Simulation summary

Calculations on the (100) surface of Bi2O2Se (space group C2/c) (16.5 Å film) with r2SCAN yield an EA of 2.88 eV.